- Cu<sub>3</sub>H<sub>2</sub>Mo<sub>2</sub>O<sub>10</sub> [No. 2]: r2SCAN+U spin splitting between the valence band edges 0.00 eV, opposite-spin conduction band edge above the CBM 1.79 eV
- Br<sub>6</sub>InTl<sub>2</sub>Tm [No. 146]: r2SCAN+rVV10 shifted to the HSE06 gap (remark: 4f levels left out) threshold energy for direct absorption of 1 per micrometer 3.50 eV, calculated onset–gap separation (E<sub>onset</sub> − E<sub>gap</sub>) 0.17 eV, threshold energy for direct absorption of 10 per micrometer 3.74 eV, optical absorption coefficient for vertical transitions at a wavelength of 589 nm 0.00 per μm, maximum theoretical PV efficiency for a 0.5-micrometer-thick absorber (direct absorption only) 1.4 %
- Y3Ni2Si4 [C2/m]: r2SCAN formation enthalpy -0.89 eV atom⁻¹
- RhTe<sub>2</sub> [No. 205]: r2SCAN average Bader charge of Rh -0.19 e, average Bader charge of Te 0.10 e
- C<sub>7</sub>H<sub>14</sub>ClNS<sub>2</sub>Sn [No. 2]: r2SCAN+rVV10 second-order elastic constant C<sub>24</sub> -0.6 GPa, second-order elastic constant C<sub>25</sub> -0.6 GPa, second-order elastic constant C<sub>26</sub> -1.7 GPa, second-order elastic constant C<sub>34</sub> -4.8 GPa, second-order elastic constant C<sub>35</sub> -0.1 GPa, second-order elastic constant C<sub>36</sub> 2.1 GPa
- F<sub>4</sub>MgSn [No. 36]: r2SCAN ratio of bulk modulus to shear modulus 1.61, longitudinal speed of sound 4.29 km/s, shear wave velocity 2.50 km/s, average elastic wave velocity v<sub>m</sub> 2.77 km/s, Debye temperature (Θ<sub>D</sub>) 343 K, glass limit of κ<sub>lat</sub> 0.89 W m-1 K-1
- Ag<sub>2</sub>HgO<sub>2</sub> [No. 96]: r2SCAN hole eff. mass (ab plane) 5.5 m0, m<sub>h</sub>* (∥ c) 1.5 m0
- BaGa<sub>4</sub>Pt<sub>6</sub> [No. 187]: r2SCAN R(450 nm) 53 %, R(550 nm) 53 %, R(633 nm) 57 %, R(650 nm) 58 %
- Cs<sub>2</sub>PS<sub>4</sub> [No. 11]: r2SCAN+rVV10 average Bader charge of Cs 0.83 e, average Bader charge of P 1.73 e, average Bader charge of S -0.85 e
- Li<sub>3</sub>S<sub>6</sub>ScTi<sub>2</sub> [No. 2]: r2SCAN average Bader charge of Li 0.90 e, average Bader charge of Sc 1.84 e, average Bader charge of Ti 1.74 e, average Bader charge of S -1.34 e
- NpPb<sub>2</sub>S<sub>4</sub> [No. 55]: r2SCAN+rVV10 shifted to the HSE06 gap long-wavelength limit of the optical refractive index n<sub>∞</sub> 2.85, high-frequency dielectric constant 8.15, refractive index n (λ = 589 nm) 3.17, Δn (long-wavelength limit) 0.164, Δn at 589 nm 0.308, threshold energy for direct absorption of 1 per micrometer 1.78 eV
- Cl<sub>2</sub>IIn [No. 12]: HSE06 calculated E<sub>g</sub>^dir 3.56 eV, calculated band gap with SOC 3.17 eV, calculated lowest direct bandgap including spin-orbit interaction 3.36 eV